KNa(IO3)2 (R3); HSE; calculated band gap 4.18 eV
BeNaH3 (C2/m); HSE; calculated band gap 5.51 eV
Al2HgTe4 (I-42m); r2SCAN+rVV10; calculated band gap 1.41 eV
SnIr3Sc3P2 (P-6m2); r²SCAN; calculated band gap 0.00 eV
Pb2BaCl6 (P-62m); HSE; calculated band gap 4.22 eV
PbSnF2 (P63/mmc); r2SCAN+rVV10; calculated band gap 0.00 eV
BePb3F8 (R3); r2SCAN+rVV10; calculated band gap 4.56 eV
BiSbS2I2 (P21/m); HSE; calculated band gap 2.21 eV
NaKSe3 (Cmc21); GGA-PBE; calculated band gap 0.72 eV
ZrLi2Cs2Po4 (C2/m); HSE; calculated band gap 0.74 eV
infinite-layer FeSrO2 (P4/mmm); HSE; calculated band gap 1.69 eV
SnZnK2As2 (P3m1); HSE; calculated band gap 1.01 eV